Relaxed structures from a DFT study of interstitial Ni at the P core of the Lomer edge dislocation in GaP (F-43m)

They can include metastable forms and reference structures, such as a clean host or a free molecule. Learned potentials proposed many of the starting structures, and made any amorphous part.

The defect in the dipole's cell (Ga280NiP280), relaxed in r2SCAN:
561
Lattice="19.1433 -19.3605 -1.9294 19.1434 19.3605 1.9258 0 0 15.4207" pbc="T T T"
Ga 26.682 -0.589 -0.061
Ga 19.179 -17.299 -0.002
P 17.378 -15.863 -0.002
P 21.191 -15.918 -0.002
Ga 19.658 -11.771 -0.002
Ga 23.494 -11.804 -0.002
Ga 15.911 -11.667 -0.001
Ga 12.146 -11.509 -0.001
P 25.492 -10.455 -0.002
P 21.594 -10.387 -0.002
P 10.207 -10.258 -0.001
P 14.077 -10.262 -0.001
P 17.823 -10.335 -0.001
Ga 8.295 -6.416 -0.001
Ga 12.118 -6.415 -0.001
Ga 15.869 -6.311 -0.001
Ga 19.589 -6.221 -0.002
Ga 23.447 -6.21 -0.003
Ga 27.378 -6.124 -0.002
Ga 31.329 -6.131 -0.005
P 10.206 -5.161 -0.001
P 6.46 -5.025 -0.001
P 13.953 -5.025 -0.001
P 17.654 -4.841 -0.002
P 21.465 -4.827 -0.002
P 25.349 -4.769 -0.001
P 33.35 -4.771 -0.002
P 29.359 -4.665 -0.004
Ga 8.995 -1.19 -0.001
Ga 11.416 -1.19 -0.001
Ga 5.327 -0.791 0
Ga 15.082 -0.791 -0.001
Ga 1.476 -0.715 0
Ga 18.93 -0.714 -0.002
Ga 22.798 -0.665 -0.012
Ga 35.884 -0.667 -0.002
Ga 31.937 -0.568 -0.001
P 18.798 -18.646 1.926
Ga 21.401 -14.552 1.926
Ga 17.589 -14.505 1.927
P 23.409 -13.2 1.926
P 19.548 -13.137 1.926
P 15.845 -12.989 1.929
Ga 10.207 -8.966 1.927
Ga 14.067 -8.969 1.927
Ga 17.823 -8.996 1.927
Ga 21.597 -8.998 1.926
Ga 25.484 -9.024 1.925
Ga 29.352 -9.033 1.925
P 8.273 -7.706 1.927
P 12.14 -7.706 1.927
P 15.946 -7.626 1.927
P 19.689 -7.589 1.926
P 23.529 -7.612 1.925
P 27.417 -7.562 1.925
Ga 10.206 -3.881 1.927
Ga 6.577 -3.717 1.927
Ga 13.834 -3.717 1.927
Ga 17.458 -3.484 1.926
Ga 21.275 -3.452 1.926
Ga 25.18 -3.365 1.925
Ga 33.482 -3.369 1.925
Ga 29.362 -3.237 1.925
P 8.45 -2.428 1.927
P 11.961 -2.429 1.927
P 4.92 -2.129 1.928
P 15.491 -2.128 1.926
P 19.275 -2.063 1.926
P 23.122 -2.016 1.926
P 27.156 -1.983 1.925
P 35.564 -2.031 1.925
P 31.555 -1.923 1.925
Ni 27.801 0.15 1.926
Ga 7.86 1.832 1.927
Ga 12.552 1.832 1.927
Ga 3.891 2.013 1.928
Ga 16.523 2.014 1.926
Ga 20.38 2.063 1.926
Ga 24.173 2.114 1.926
Ga 34.542 2.125 1.924
Ga 27.699 2.611 1.926
Ga 31.036 2.585 1.925
P 10.206 2.986 1.927
P 5.993 3.332 1.927
P 14.421 3.331 1.927
P 18.367 3.443 1.926
P 22.19 3.49 1.926
P 25.745 3.778 1.925
P 32.969 3.789 1.925
P 29.372 4.116 1.925
Ga 8.269 7.417 1.927
Ga 12.146 7.416 1.927
Ga 16.064 7.555 1.926
Ga 19.9 7.589 1.926
Ga 23.65 7.689 1.926
Ga 27.413 7.848 1.925
P 10.207 8.884 1.927
P 14.066 8.904 1.926
P 17.964 8.972 1.927
P 21.738 9.023 1.926
P 25.482 9.096 1.926
Ga 23.688 13.049 1.926
Ga 19.968 13.138 1.926
Ga 16.111 13.152 1.927
P 18.092 14.533 1.926
P 21.902 14.519 1.926
P 28.311 1.265 3.84
Ga 19.175 -17.3 3.854
P 17.372 -15.866 3.854
P 21.189 -15.919 3.853
Ga 19.658 -11.77 3.854
Ga 23.494 -11.804 3.853
Ga 15.912 -11.666 3.856
Ga 12.146 -11.507 3.856
P 25.492 -10.455 3.853
P 21.594 -10.387 3.853
P 10.207 -10.257 3.855
P 14.077 -10.261 3.855
P 17.823 -10.334 3.855
Ga 8.295 -6.416 3.855
Ga 12.118 -6.415 3.854
Ga 15.869 -6.311 3.855
Ga 19.589 -6.221 3.853
Ga 23.447 -6.21 3.854
Ga 27.378 -6.124 3.852
Ga 31.328 -6.13 3.855
P 10.206 -5.161 3.855
P 6.46 -5.025 3.855
P 13.953 -5.025 3.854
P 17.654 -4.841 3.854
P 21.466 -4.826 3.853
P 25.349 -4.769 3.851
P 33.35 -4.771 3.852
P 29.358 -4.664 3.854
Ga 8.995 -1.19 3.854
Ga 11.416 -1.19 3.855
Ga 5.327 -0.791 3.855
Ga 15.082 -0.791 3.854
Ga 1.476 -0.715 3.855
Ga 18.93 -0.714 3.854
Ga 22.798 -0.665 3.863
Ga 35.884 -0.667 3.851
Ga 26.682 -0.588 3.912
Ga 31.937 -0.568 3.85
P 7.427 0.516 3.855
P 12.983 0.516 3.854
P 3.524 0.666 3.855
P 16.885 0.667 3.854
P 20.75 0.717 3.855
P 24.613 0.796 3.877
P 34.063 0.79 3.851
P 30.533 1.32 3.861
Ga 10.207 4.452 3.855
Ga 6.153 4.715 3.855
Ga 14.261 4.715 3.854
Ga 18.157 4.809 3.854
Ga 21.971 4.854 3.853
Ga 25.655 5.093 3.855
Ga 33.052 5.101 3.857
Ga 29.356 5.36 3.853
P 8.248 5.971 3.855
P 12.166 5.971 3.854
P 16.149 6.159 3.854
P 20.012 6.221 3.853
P 23.718 6.366 3.855
P 27.421 6.564 3.852
P 31.285 6.571 3.855
Ga 14.075 10.335 3.854
Ga 17.961 10.362 3.854
Ga 21.735 10.362 3.854
Ga 25.491 10.39 3.853
P 16.029 11.747 3.854
P 23.612 11.733 3.853
P 12.143 11.796 3.854
P 19.869 11.769 3.854
Ga 18.277 15.908 3.854
Ga 22.095 15.876 3.854
P 20.277 17.296 3.854
P 18.791 -18.647 5.781
Ga 21.399 -14.552 5.781
Ga 17.587 -14.506 5.782
P 23.408 -13.2 5.781
P 19.546 -13.138 5.781
P 15.842 -12.99 5.784
Ga 10.206 -8.966 5.782
Ga 14.066 -8.969 5.783
Ga 17.824 -8.994 5.782
Ga 21.597 -8.998 5.781
Ga 25.484 -9.024 5.781
Ga 29.351 -9.032 5.78
P 8.273 -7.706 5.783
P 12.14 -7.706 5.782
P 15.945 -7.626 5.783
P 19.69 -7.589 5.781
P 23.528 -7.613 5.781
P 27.416 -7.561 5.78
Ga 10.206 -3.881 5.782
Ga 6.577 -3.717 5.782
Ga 13.835 -3.717 5.782
Ga 17.459 -3.484 5.781
Ga 21.277 -3.454 5.782
Ga 25.213 -3.376 5.782
Ga 33.483 -3.373 5.779
Ga 29.367 -3.225 5.774
P 8.45 -2.428 5.782
P 11.961 -2.428 5.782
P 4.919 -2.129 5.783
P 15.492 -2.128 5.781
P 19.278 -2.064 5.781
P 23.134 -2.033 5.783
P 35.562 -2.031 5.778
P 27.144 -1.932 5.792
P 31.557 -1.925 5.777
Ga 7.859 1.832 5.782
Ga 12.552 1.832 5.782
Ga 3.889 2.013 5.783
Ga 16.522 2.014 5.782
Ga 20.378 2.062 5.784
Ga 24.15 2.129 5.796
Ga 34.535 2.122 5.779
Ga 27.699 2.547 5.762
Ga 31.019 2.584 5.798
P 10.206 2.986 5.782
P 5.991 3.331 5.782
P 14.42 3.331 5.782
P 18.366 3.442 5.782
P 22.178 3.501 5.786
P 25.76 3.756 5.773
P 32.958 3.782 5.787
P 29.345 4.104 5.774
Ga 8.269 7.417 5.782
Ga 12.146 7.416 5.782
Ga 16.064 7.555 5.782
Ga 19.901 7.589 5.781
Ga 23.649 7.69 5.783
Ga 27.413 7.849 5.779
P 10.207 8.884 5.782
P 14.066 8.904 5.782
P 17.964 8.972 5.782
P 21.737 9.023 5.782
P 25.482 9.096 5.78
Ga 23.688 13.048 5.781
Ga 19.968 13.138 5.782
Ga 16.111 13.152 5.782
P 18.092 14.533 5.782
P 21.902 14.518 5.781
Ga 19.171 -17.301 7.709
P 17.368 -15.867 7.709
P 21.186 -15.919 7.708
Ga 19.657 -11.771 7.709
Ga 23.494 -11.804 7.708
Ga 15.912 -11.665 7.709
Ga 12.142 -11.514 7.709
P 25.492 -10.455 7.708
P 21.593 -10.388 7.708
P 10.206 -10.258 7.71
P 14.074 -10.265 7.709
P 17.823 -10.333 7.709
Ga 8.294 -6.415 7.71
Ga 12.117 -6.415 7.71
Ga 15.869 -6.31 7.709
Ga 19.589 -6.221 7.709
Ga 23.446 -6.21 7.708
Ga 27.378 -6.124 7.707
Ga 31.325 -6.125 7.707
P 10.206 -5.16 7.71
P 6.459 -5.025 7.71
P 13.953 -5.025 7.71
P 17.654 -4.84 7.709
P 21.465 -4.828 7.709
P 25.35 -4.772 7.709
P 33.349 -4.77 7.707
P 29.351 -4.653 7.706
Ga 8.995 -1.189 7.71
Ga 11.416 -1.19 7.71
Ga 5.325 -0.791 7.71
Ga 15.086 -0.791 7.709
Ga 1.471 -0.715 7.71
Ga 18.94 -0.714 7.709
Ga 22.824 -0.67 7.71
Ga 35.874 -0.669 7.707
Ga 26.777 -0.574 7.714
Ga 31.925 -0.575 7.707
P 7.425 0.515 7.71
P 12.986 0.516 7.709
P 3.521 0.666 7.711
P 16.89 0.667 7.709
P 20.764 0.714 7.709
P 24.649 0.786 7.712
P 34.049 0.787 7.706
P 28.232 1.289 7.707
P 30.472 1.291 7.711
Ga 10.206 4.452 7.71
Ga 6.152 4.715 7.71
Ga 14.261 4.715 7.71
Ga 18.158 4.809 7.71
Ga 21.969 4.858 7.713
Ga 25.665 5.083 7.703
Ga 33.05 5.099 7.713
Ga 29.349 5.356 7.703
P 8.248 5.971 7.71
P 12.166 5.971 7.71
P 16.149 6.159 7.71
P 20.01 6.224 7.71
P 23.726 6.359 7.706
P 27.419 6.566 7.706
P 31.281 6.566 7.706
Ga 14.075 10.335 7.71
Ga 17.96 10.362 7.709
Ga 21.736 10.362 7.71
Ga 25.491 10.389 7.708
P 16.029 11.748 7.709
P 23.612 11.733 7.709
P 12.143 11.795 7.711
P 19.869 11.768 7.71
Ga 18.276 15.908 7.709
Ga 22.095 15.876 7.709
P 20.276 17.295 7.709
P 18.791 -18.647 9.637
Ga 21.399 -14.552 9.636
Ga 17.587 -14.506 9.636
P 23.408 -13.201 9.636
P 19.546 -13.139 9.636
P 15.842 -12.99 9.634
Ga 10.206 -8.966 9.637
Ga 14.066 -8.969 9.635
Ga 17.824 -8.995 9.636
Ga 21.597 -8.998 9.636
Ga 25.484 -9.024 9.636
Ga 29.351 -9.032 9.635
P 8.273 -7.706 9.637
P 12.14 -7.706 9.637
P 15.945 -7.626 9.636
P 19.689 -7.59 9.636
P 23.528 -7.613 9.636
P 27.417 -7.56 9.635
Ga 10.206 -3.881 9.637
Ga 6.577 -3.716 9.638
Ga 13.835 -3.716 9.637
Ga 17.461 -3.483 9.636
Ga 21.28 -3.453 9.636
Ga 25.218 -3.373 9.636
Ga 33.482 -3.372 9.635
Ga 29.354 -3.222 9.635
P 8.45 -2.428 9.637
P 11.962 -2.428 9.637
P 4.918 -2.129 9.638
P 15.493 -2.128 9.637
P 19.28 -2.065 9.636
P 23.139 -2.033 9.636
P 35.56 -2.032 9.635
P 27.148 -1.931 9.636
P 31.553 -1.927 9.635
Ga 7.858 1.832 9.637
Ga 12.553 1.832 9.637
Ga 3.887 2.013 9.638
Ga 16.525 2.013 9.636
Ga 20.384 2.06 9.636
Ga 24.169 2.12 9.636
Ga 34.53 2.12 9.635
Ga 27.702 2.57 9.636
Ga 31.001 2.572 9.636
P 10.206 2.985 9.637
P 5.99 3.331 9.637
P 14.422 3.331 9.637
P 18.37 3.441 9.637
P 22.188 3.494 9.636
P 25.759 3.766 9.636
P 32.944 3.77 9.635
P 29.35 4.117 9.635
Ga 8.268 7.417 9.637
Ga 12.145 7.417 9.637
Ga 16.064 7.556 9.637
Ga 19.899 7.592 9.636
Ga 23.654 7.683 9.636
Ga 27.413 7.847 9.636
P 10.207 8.884 9.637
P 14.066 8.904 9.638
P 17.963 8.973 9.637
P 21.741 9.019 9.636
P 25.483 9.095 9.636
Ga 23.688 13.049 9.636
Ga 19.967 13.138 9.637
Ga 16.11 13.152 9.637
P 18.091 14.533 9.637
P 21.902 14.519 9.636
Ga 19.175 -17.3 11.564
P 17.372 -15.866 11.563
P 21.189 -15.919 11.563
Ga 19.658 -11.771 11.563
Ga 23.494 -11.804 11.563
Ga 15.912 -11.666 11.562
Ga 12.146 -11.507 11.563
P 25.492 -10.455 11.563
P 21.594 -10.388 11.563
P 10.207 -10.257 11.565
P 14.077 -10.261 11.563
P 17.823 -10.334 11.563
Ga 8.295 -6.416 11.565
Ga 12.117 -6.415 11.564
Ga 15.869 -6.311 11.564
Ga 19.589 -6.222 11.564
Ga 23.446 -6.21 11.563
Ga 27.378 -6.124 11.564
Ga 31.325 -6.125 11.563
P 10.206 -5.161 11.565
P 6.459 -5.025 11.565
P 13.953 -5.025 11.564
P 17.654 -4.841 11.564
P 21.465 -4.828 11.563
P 25.35 -4.772 11.562
P 33.349 -4.77 11.563
P 29.351 -4.653 11.564
Ga 8.995 -1.189 11.565
Ga 11.416 -1.19 11.565
Ga 5.325 -0.791 11.566
Ga 15.086 -0.791 11.564
Ga 1.471 -0.715 11.566
Ga 18.94 -0.714 11.564
Ga 22.824 -0.67 11.562
Ga 35.874 -0.669 11.563
Ga 26.777 -0.574 11.557
Ga 31.925 -0.575 11.563
P 7.425 0.515 11.565
P 12.986 0.516 11.565
P 3.521 0.666 11.566
P 16.89 0.666 11.564
P 20.764 0.714 11.563
P 24.649 0.786 11.561
P 34.049 0.787 11.563
P 28.232 1.289 11.564
P 30.472 1.291 11.56
Ga 10.206 4.452 11.565
Ga 6.152 4.715 11.565
Ga 14.261 4.715 11.564
Ga 18.158 4.809 11.563
Ga 21.969 4.858 11.56
Ga 25.665 5.083 11.568
Ga 33.05 5.098 11.558
Ga 29.349 5.356 11.568
P 8.247 5.971 11.565
P 12.165 5.971 11.565
P 16.149 6.159 11.564
P 20.01 6.224 11.563
P 23.726 6.359 11.565
P 27.419 6.566 11.565
P 31.281 6.565 11.565
Ga 14.074 10.336 11.565
Ga 17.96 10.362 11.565
Ga 21.736 10.362 11.562
Ga 25.491 10.39 11.564
P 16.028 11.748 11.565
P 23.612 11.733 11.563
P 12.141 11.799 11.565
P 19.869 11.768 11.563
Ga 18.275 15.908 11.564
Ga 22.094 15.876 11.564
P 20.275 17.295 11.564
P 18.798 -18.646 13.492
Ga 21.4 -14.552 13.491
Ga 17.589 -14.505 13.491
P 23.409 -13.2 13.491
P 19.548 -13.137 13.491
P 15.845 -12.989 13.49
Ga 10.207 -8.966 13.493
Ga 14.067 -8.969 13.492
Ga 17.823 -8.996 13.492
Ga 21.597 -8.998 13.491
Ga 25.484 -9.024 13.491
Ga 29.351 -9.032 13.491
P 8.273 -7.706 13.493
P 12.14 -7.706 13.492
P 15.946 -7.626 13.492
P 19.689 -7.589 13.491
P 23.528 -7.613 13.49
P 27.416 -7.561 13.491
Ga 10.206 -3.881 13.492
Ga 6.577 -3.717 13.492
Ga 13.835 -3.717 13.492
Ga 17.459 -3.484 13.491
Ga 21.277 -3.454 13.49
Ga 25.213 -3.376 13.489
Ga 33.483 -3.373 13.492
Ga 29.367 -3.225 13.497
P 8.45 -2.428 13.492
P 11.961 -2.428 13.493
P 4.919 -2.129 13.493
P 15.492 -2.128 13.492
P 19.278 -2.065 13.492
P 23.134 -2.034 13.49
P 35.562 -2.031 13.491
P 27.145 -1.932 13.479
P 31.557 -1.925 13.493
Ga 7.859 1.832 13.493
Ga 12.552 1.832 13.492
Ga 3.889 2.013 13.493
Ga 16.522 2.014 13.491
Ga 20.378 2.062 13.488
Ga 24.15 2.129 13.476
Ga 34.535 2.122 13.49
Ga 27.699 2.547 13.509
Ga 31.019 2.584 13.474
P 10.206 2.986 13.492
P 5.991 3.331 13.493
P 14.42 3.331 13.492
P 18.366 3.442 13.491
P 22.178 3.501 13.487
P 25.76 3.756 13.499
P 32.958 3.781 13.484
P 29.345 4.104 13.496
Ga 8.269 7.417 13.492
Ga 12.146 7.416 13.492
Ga 16.064 7.555 13.491
Ga 19.901 7.589 13.492
Ga 23.649 7.69 13.489
Ga 27.413 7.849 13.493
P 10.207 8.884 13.492
P 14.066 8.904 13.491
P 17.964 8.972 13.492
P 21.737 9.023 13.49
P 25.482 9.096 13.491
Ga 23.687 13.049 13.491
Ga 19.967 13.138 13.491
Ga 16.11 13.152 13.492
P 18.091 14.533 13.492
P 21.902 14.518 13.491
P 7.427 0.516 15.42
P 12.983 0.516 15.42
P 3.524 0.666 15.421
P 16.885 0.667 15.419
P 20.75 0.717 15.417
P 24.613 0.796 15.396
P 34.063 0.79 15.419
P 28.31 1.265 15.431
P 30.532 1.32 15.41
Ga 10.207 4.452 15.42
Ga 6.153 4.715 15.42
Ga 14.261 4.715 15.42
Ga 18.157 4.809 15.419
Ga 21.971 4.854 15.42
Ga 25.655 5.093 15.417
Ga 33.052 5.101 15.414
Ga 29.356 5.36 15.418
P 8.248 5.971 15.42
P 12.166 5.971 15.42
P 16.149 6.159 15.419
P 20.012 6.221 15.42
P 23.718 6.366 15.417
P 27.421 6.564 15.419
P 31.285 6.571 15.416
Ga 14.076 10.334 15.419
Ga 17.96 10.362 15.42
Ga 21.735 10.362 15.419
Ga 25.491 10.39 15.419
P 16.029 11.748 15.42
P 23.612 11.733 15.419
P 12.143 11.795 15.418
P 19.869 11.769 15.419
Ga 18.276 15.908 15.42
Ga 22.095 15.876 15.419
P 20.276 17.295 15.419
